Simulation summary

DD-RSH-CAM predicts that a Li_Cd center in cubic CdSe (F4̄3m) (remark: further charges may be stable) has an E(1+/1-) - E_VBM of 0.42 eV and an E_CBM - E(1+/1-) of 1.60 eV.
r2SCAN with HSE06 band edges gives a Va_Ca center in Ca₄AsPO (I4mm) (site 4b at 0 0.5 0.17) (remark: further charges may be stable) an E(1-/2-) - E_VBM of 0.06 eV and an E_CBM - E(1-/2-) of 1.97 eV.
HSE06 gives a Va_O center in tetragonal SrHfO₃ (site 4a at 0 0 0.25) (remark: further charges may be stable; The perfect crystal gains by a distortion that a defect or a carrier set off in another calculation, so it is probably unstable at 0 K, and these numbers are for the undistorted form) an E(2+/1+) - E_VBM of 3.53 eV, an E_CBM - E(2+/1+) of 2.19 eV, an E(1+/0) - E_VBM of 4.24 eV and an E_CBM - E(1+/0) of 1.49 eV.
r2SCAN with HSE06 band edges predicts that Mg vacancy in BiMgVO5 (P21/c) (remark: further charges may be stable) has an E(3+/2+) - E_VBM of 0.59 eV, an E_CBM - E(3+/2+) of 3.81 eV, an E(1-/2-) - E_VBM of 1.42 eV and an E_CBM - E(1-/2-) of 2.98 eV.